DFT results

1. monoclinic HfO$_2$ (P2$_1$/c), pair made of a Ca-on-Hf substitution and a Sn-on-Hf substitution, charge state -1, total spin 1/2, approximate point group C1: PBEsol on HSE06 geometries (remark: this charge is never the stable one) net spin on all the Ca atoms 0.01 electrons, net spin on all the Hf atoms -0.01 electrons, net spin on all the O atoms 1.00 electrons, net spin on all the Sn atoms -0.01 electrons